Crystal; Space group; Theory; Result
tetragonal TaNb6Pd; #139; PBEsol; "lowest optical-branch frequency at the BZ center (negative for an imaginary mode) 110.7 1/cm; phonon contribution to the basal-plane electrical resistivity at 300 K 21.07 μΩ cm; c-axis resistivity due to electron-phonon scattering at 300 K 40.84 μΩ cm; EPC constant λ 0.541; average distance an electron travels between collisions at 300 K 4.505 nm"
PdNi2Zn3; P4/mmm; r2SCAN; "lattice parameter a 2.791 Å; lattice parameter c 9.528 Å; calculated density 9.398 g/cm³; mean NN distance 2.508 Å; mean Zn–neighbor distance (13 nearest neighbors) 2.650 Å"